CoAg2Al [P3m1], under an applied pressure of 10 GPa | GGA-PBEsol | electronic density of states near the Fermi level (within about 0.2 eV): 0.618 states/eV per atom | average band velocity magnitude at EF: 4.053 10⁵ m/s | spin polarisation in the vicinity of the Fermi level: -20.36 % | largest local spin magnetic moment μ_spin: 0.776 μ_B
L12 CuAu3 | DFT-LDA (remark: doubtful) | electronic density of states near the Fermi level (within about 0.2 eV): 0.322 states/eV per atom | average band velocity magnitude at EF: 8.134 10⁵ m/s
ordered WGe0.5Si1.5 [Cm], (001) in-plane biaxial strain of -3.6%, no out-of-plane cell relaxation | AM05 | electronic density of states near the Fermi level (within about 0.2 eV): 0.106 states/eV per atom
Hf2TiNbN4 [Pmmm] | PW91 | electronic density of states near the Fermi level (within about 0.2 eV): 0.392 states/eV per atom